We ran r²SCAN+rVV10 on Br-adsorbed InP(110) (θ = 1.4 Br/nm², initially adsorbate-free surface) (1.47 nm² cell) (remark: this method missed its lab check on level shifts) and found that its valence band maximum of the slab's upper half relative to vacuum is -5.80 eV and its lowest empty level of the top half of the slab, measured from vacuum is -4.33 eV.
We ran rev-vdW-DF2 on Al(N(CH3)2)F on the Al-terminated NiAl(100) surface and found that its net charge of the adsorbed species by Bader analysis is -0.66 e, its work function change upon adsorption at one adsorbate per 1.0 nm² is 0.20 eV and its upper end of the adsorbate's harmonic vibrational spectrum is 2999 cm-1.
When a freestanding (010) thin film (t = 4.28 nm) of Si2Ti (space group Cmcm) (31 atomic layers, both faces Si-terminated and cut 1.99 Å above the next Ti layer) is calculated with r2SCAN meta-GGA (remark: not checked against measurements), the energy ΔE above the bulk crystal at T = 0 K with diamond-phase Si as the reservoir for atoms in excess of stoichiometry is 0.079 eV per atom and the excess energy per unit nominal surface area at 0 K with diamond-structure silicon as the reference for surplus atoms is 1.92 J/m².
We ran DFT (PBEsol) on the band of the O-H stretch of weakly hydrogen-bonded OH bonded to Ge and Hf (one mode per cell) at the reacting site after the step O-H* + HfCl4 → O-HfCl3* + HCl on (2×1)-reconstructed Ge(100) surface with each dimer capped by one OH and one H and all OH on the same side of the row (1.3 nm² cell) (remark: the product may have lower forms) and found that its harmonic wavenumber is 3463 cm-1.
We ran RPBE on an isolated Mo adatom on 2 ML of pseudomorphic Co on Rh(111) (remark: the same calculation in r2SCAN+rVV10 missed its lab check on metal adatoms; it's partly embedded in the top layer; functionals disagree on its spin; the added element's arrangement is assumed) and found that its energy of adsorption from the free atom (negative for stable adsorption) is -3.938 eV.
We ran LAK on r²SCAN geometries on an O atom (bonded to 3 In and 1 Ga; 2.77 Å from the defect) at interstitial H (charge -1; as a hydroxyl; nearest metals Ga at 2.4 Å, In at 2.7 Å, In at 2.8 Å, Ga at 3.0 Å and Ga at 3.1 Å) in amorphous In-Ga-O with In:Ga = 1:1 (remark: such values missed their lab check; a learned potential made the glass; it may ionize in a larger cell; metals trap two of the electrons, and in HSE06 such forms are almost never as stable as charge +1) and found that its ¹⁷O C_Q is -1.44 MHz.
We ran optB88-vdW//rev-vdW-DF2 on the reaction Ru(CO)4* → Ru(CO)3* + CO* on Ru/Si-terminated CsCl-type RuSi(110) precovered with 10.3 H per nm² (0.97 nm² cell) (remark: the same calculation in rev-vdW-DF2 missed its lab check on clean surfaces' barriers; the layer rearranges into a higher form than its reference, and a lower one may exist; only an estimate, as no saddle converged) and found that its transition-state energy referenced to the vapor-phase reactant is -2.58 eV.
When a Ga atom (neighbours O at 1.82, 1.83, 1.83 and 1.94 Å; nearest metal Ga at 3.00 Å; 3.17 Å from the defect) at interstitial H (charge +1; as a hydroxyl; nearest metals In at 2.5 Å, In at 2.6 Å, In at 2.7 Å, In at 2.7 Å and Ga at 3.2 Å) in amorphous In-Ga-O with In:Ga = 2:1 is calculated with HSE06 on r²SCAN geometries (remark: such values missed their lab check; a learned potential made the glass), the ⁷¹Ga quadrupolar coupling constant C_Q is 22.1 MHz and the asymmetry parameter η of the electric field gradient tensor is 0.87.
We ran binary-encounter-Bethe (BEB) theory on G0W0 levels//ωB97X-D3(BJ) on gaseous InMe2(CH2Ph) (name: (benzyl)dimethylindium) (remark: not checked against measurements) and found that its σ_ion (total, electron impact, 50 eV) is 27.4 Å², its σ_ion (total, electron impact, 70 eV) is 28.7 Å², its σ_ion (total, electron impact, 100 eV) is 27.7 Å², its σ_ion (total, electron impact, 200 eV) is 21.9 Å², its σ_ion (total, electron impact, 500 eV) is 12.9 Å² and its σ_ion (total, electron impact, 1000 eV) is 7.83 Å².
We ran HSE06 hybrid DFT on the point defect Tc_Si in zinc-blende Si0.5Ge0.5 (an ordered alloy, in its lowest form at each charge) (remark: not checked against measurements) and found that its E_f(strained) − E_f(unstrained) for q = +1 at EF = E_VBM, hydrostatic ΔV/V0 = -1.5% is 37 meV, its E_f(strained) − E_f(unstrained) for q = +1 at EF = E_VBM, hydrostatic ΔV/V0 = +1.5% is -36 meV and its formation enthalpy change of the defect in charge state +1 with uniaxial loading along [110] to +1% strain, preferred orientation, Fermi energy at the valence-band edge is 23 meV.
We ran LAK with a full core hole on r²SCAN geometries on an O atom (neighbours Ga at 1.94 Å (which has 4 O), In at 2.10 Å (5 O), In at 2.16 Å (6 O); 1.68 Å from the defect) at an O vacancy (charge +2; the missing O was bonded to 4 In; nearest metals In at 2.3 Å, In at 2.4 Å, In at 2.4 Å, Zn at 2.8 Å and In at 3.3 Å) in a-InGaZnO (In:Ga:Zn = 1:1:2) (1 eV broadening, energy scale calibrated to ZnO's measured peak) (remark: such values missed their lab check; a learned potential made the glass; includes a lasting rearrangement of the glass) and found that its oxygen K-edge XAS onset (0.25 Mb cross-section threshold) is 531.51 eV, its spectral centroid Ec of the oxygen K-edge absorption in the range 528 to 548 eV is 538.54 eV, its 1st peak energy in O K-XANES (of 4 peaks) is 533.1 eV, its energy position of oxygen K-edge XANES peak 2 of 4 is 538.2 eV, its E_peak (O K-edge absorption, peak 3 of 4) is 541.7 eV and its E_peak (O K-edge XAS, peak 4 of 4) is 545.7 eV.
When one impact of a neutral 50 eV Ar atom on clean β-Si3N4 (0001) surface after reconstruction (incident along the normal, on a line that passes 1.78 Å from N 0.8 Å below the top and 0.46 Å from Si 1.9 Å below the top, slab at 0 K) is calculated with r²SCAN molecular dynamics (remark: not checked against measurements; one trajectory, not a mean), the kinetic energy of the reflected argon atom is 2.82 eV, the percentage of initial kinetic energy retained by the reflected argon is 5.6 %, the Ar reflection angle (from the surface normal) is 15 deg and the angle between the incoming and outgoing velocity vectors of the reflected argon is 165 deg.
We ran DD-r²SCAN on the point defect Se_O in monoclinic O2Zr (on the O site with 4 Zr neighbours at a mean 2.21 Å, net spin 0 μB at charge +4 and 1 μB at charge +3, in a metastable form at charge +3) (remark: it has rearranged away from the named sites; one charge is never the lowest (negative U); such barriers missed their lab check, and real ones can be far lower) and found that its non-radiative electron-capture barrier by Marcus theory, starting from charge state +4 is 0.09 eV.
When a Si atom (bonded to 3 Si at 2.35 to 2.39 Å; 2.1 Å from the defect's centre; 0.7 Å into the Si0.5Ge0.5 from the interface) at a Si vacancy (charge -1; spin moment 1 μB; 2.1 Å into the Si0.5Ge0.5 from the interface) in a stack of fully strained Si0.5Ge0.5 on Si(001) is calculated with HSE06 ΔSCF (remark: atoms' shifts narrowly missed their lab check; one small model of the interface; the mean of any spin-split line; includes a move of the unpaired electrons, which photoemission may not show; the frozen core made Si's shifts 12% too large in test molecules), the ΔBE(Si 2p) vs. the interior average of defect-free Si0.5Ge0.5 is -0.85 eV.
We ran ωB97M-V/SMD//B3LYP-D4 on germanium Ge-Ge bond oxidation (aqueous, oxidizer H2O2, cluster model Ge(OH)F2-GeH3) (3 further explicit waters, etchant at 1 mol/L, multistep oxidation) (remark: this method missed its lab check; B3LYP-D4 and ωB97M-V disagree, so the saddle may be misplaced; a lower path may exist; ωB97M-V's barriers for Ge and SiGe are far above those from measured etch rates) and found that its gas-phase electronic contribution to ΔG‡ at 25 °C is 75.0 kJ mol⁻¹, its implicit-solvent correction to the activation free energy at 25 °C is -4.7 kJ mol⁻¹, its ZPE correction to the activation free energy at 25 °C is -8.3 kJ mol⁻¹, its thermal enthalpy correction to ΔG‡ (excluding ZPE) at 25 °C is 1.1 kJ mol⁻¹ and its entropic barrier −TΔS‡ at 25 °C is 48.1 kJ mol⁻¹.
When OH on S's site in free-standing monolayer WSSe (Janus 2H) is calculated with r²SCAN+rVV10, the stable defect charge q (EF = midgap) is 1 e.
We ran ωB97M-V/SMD//B3LYP-D4 on Si-N cleavage by F⁻(aq) + NH4⁺(aq) in Si(NHSiH3)(OH)2-NHSiH3 (SiN cluster model) (3 further explicit waters, etchant at 1 mol/L, its parts already together, associative path) (remark: this method missed its lab check; ωB97M-V's Si-N barriers are far below those from measured etch rates) and found that its gas-phase electronic contribution to ΔG‡ at 25 °C is -62.9 kJ mol⁻¹, its implicit-solvent correction to the activation free energy at 25 °C is 38.7 kJ mol⁻¹, its ZPE correction to the activation free energy at 25 °C is 6.1 kJ mol⁻¹, its thermal enthalpy correction to ΔG‡ (excluding ZPE) at 25 °C is -3.2 kJ mol⁻¹ and its entropic barrier −TΔS‡ at 25 °C is 62.9 kJ mol⁻¹.
When Mg on Si's site next to interstitial H in 4H-SiC (space group P63mc) (in its lowest form at each charge) is calculated with DD-r²SCAN (remark: not checked against measurements), the lowest eigenvalue of the elastic dipole tensor in charge state 0 (positive for lattice expansion) is 10.2 eV, the P2 (q = 0), elastic dipole tensor eigenvalue with P1 ≤ P2 ≤ P3 (positive for expansion) is 14.3 eV and the maximum eigenvalue of the elastic dipole tensor Pij for q = 0 (positive = expansive) is 19.0 eV.
When the aqueous [Pd(C2H8N2)(OH)(H2O)]⁺ ion (square planar, singlet, ligand bound by 2 amine N; ligand, in any protonation state: ethylenediamine) is calculated with ωB97M-V/SMD//B3LYP-D4 with no outer waters, the lowest Pd–N(amino) Wiberg bond order is 0.36, the highest Pd–amine N Wiberg bond index to the ligand is 0.45, the WBI(Pd–OH) is 0.44 and the palladium–water Wiberg bond order (WBO) is 0.23.
When interstitial Pd in rhombohedral YOF (space group R-3m) is calculated with HSE06 hybrid DFT (remark: a lower state may be missing; less sure for a partly filled d or f shell; a charge may not be stable; the host's gap may be too narrow; this method missed its lab check), the (3+/2+) defect level above the top of the valence band is 1.26 eV and the (3+/2+) defect level below the bottom of the conduction band is 5.38 eV.
We ran r²SCAN with semicore states on an O atom (bonded to 3 Ga at 1.82 to 1.98 Å) in amorphous-phase Ga2O3 (defect-free, quenched sample 8) (remark: such values missed their lab check; a learned potential made the glass) and found that its ¹⁷O C_Q is 5.79 MHz.
We ran DFT (PBEsol) on a single Ta adatom on W(211) and found that its ΔE for adatom–surface atom exchange is 0.006 eV.
When an H atom (of a hydroxyl; nearest O at 0.976 and 2.65 Å; its O has Ga at 2.01 Å (which has 5 O), Zn at 2.02 Å (5 O), Ga at 2.21 Å (5 O); H at 1.83 Å) at two interstitial H from a split H2 (charge 0; as one H on metal and a hydroxyl; the metals nearest to either H are Zn at 1.6 Å, Ga at 2.4 Å, Zn at 2.5 Å, Ga at 2.6 Å and Zn at 2.7 Å) in low-density amorphous InGaZnO4 (5.53 g/cm³) is calculated with LAK on r²SCAN geometries (remark: such values missed their lab check, which had only other elements; a learned potential made the glass), the ²H quadrupole coupling constant C_Q is 0.267 MHz and the asymmetry parameter η of the electric field gradient tensor is 0.02.
We ran DFT (PBEsol) on a single Si atom adsorbed on Al(110) (remark: not checked against measurements) and found that its energy of adsorption from the free atom (negative for stable adsorption) is -5.216 eV.